DFT results

DFT-r2SCAN predicts that trigonal ordered Ba0.5Ca0.5ZnGe (#164) has an Im ε_inter at ħω = 0.5 eV of 10, an Im ε_inter at ħω = 0.75 eV of 9.0, an Im ε_inter at ħω = 1 eV of 7.9, an Im ε_inter at ħω = 1.25 eV of 11, an Im ε_inter at ħω = 1.5 eV of 21 and an Im ε_inter at ħω = 2 eV of 23. DFT-r2SCAN predicts that tetragonal Ti2AlSn (#119) has an Im ε_inter at ħω = 0.5 eV of 24, an Im ε_inter at ħω = 0.75 eV of 26, an Im ε_inter at ħω = 1 eV of 29, an Im ε_inter at ħω = 1.25 eV of 29, an Im ε_inter at ħω = 1.5 eV of 27 and an Im ε_inter at ħω = 2 eV of 20. r2SCAN+rVV10 gives rhombohedral PdAu2Bi4 (#166) an Im ε_inter at ħω = 3 eV of 11 and an Im ε_inter at ħω = 5 eV of 5.7. r2SCAN+rVV10 predicts that AgTeSe3 (C2/m) has an Im ε_inter at ħω = 0.5 eV of 5.5, an Im ε_inter at ħω = 0.75 eV of 4.1, an Im ε_inter at ħω = 1 eV of 3.6, an Im ε_inter at ħω = 1.25 eV of 3.2, an Im ε_inter at ħω = 1.5 eV of 3.4 and an Im ε_inter at ħω = 2 eV of 5.3. DFT-r2SCAN predicts that tetragonal Mg4Zr3 (#139) has an Im ε_inter at ħω = 3 eV of 19 and an Im ε_inter at ħω = 5 eV of 3.6. DFT-r2SCAN predicts that orthorhombic CrCoIr2 (#25) has an Im ε_inter at ħω = 3 eV of 25 and an Im ε_inter at ħω = 5 eV of 9.1. DFT-r2SCAN gives L21 ScPd2Al an Im ε_inter at ħω = 3 eV of 7.0 and an Im ε_inter at ħω = 5 eV of 7.9. DFT-r2SCAN gives monoclinic ordered ScHf2.5Zr2.5 (#12) an Im ε_inter at ħω = 0.5 eV of 72, an Im ε_inter at ħω = 0.75 eV of 42, an Im ε_inter at ħω = 1 eV of 39, an Im ε_inter at ħω = 1.25 eV of 32, an Im ε_inter at ħω = 1.5 eV of 24 and an Im ε_inter at ħω = 2 eV of 15.